Q: What does HSE06 give for an O vacancy near the interface of SiO2 on the polar faces of 4H-SiC (model 3) (0.7 Å into the amorphous SiO2 from interface 1, the Si face, (0001), of 4H-SiC against SiO2, total charge 0, reaction: among the atoms of Si-Si + H2, a step that breaks H-H and forms Si-H and Si-H) (remark: one path at one site in one model; not checked against measurements)?
A: The reaction energy (final less initial state) is -2.03 eV.

Q: What does HSE06 give for a normal In-O bond in the near-interface region of Al2O3 on cation-terminated In0.5Ga0.5As(001) (0.5 Å into the amorphous Al2O3 from interface 1, the upper cation-terminated (001) face of In0.5Ga0.5As against Al2O3, total charge 0, reaction: among the atoms of In-O + HF, a step that breaks In-O and F-H and forms O-H) (remark: one path at one site in one model; not checked against measurements)?
A: The reaction energy (final less initial state) is -1.10 eV.

Task: estimate the LC-ωPBE result for a silicon dangling bond back-bonded to three oxygen atoms near the interface of SiO2 with Si0.75Ge0.25(110) coherently strained to Si (4.3 Å into the amorphous SiO2 from interface 2, total charge 0, reaction: Si• + HCl → Si-Cl + H) (remark: one path at one site in one model; an end point may not be fully relaxed; not checked against measurements).
Answer: reaction energy (final less initial state) -0.91 eV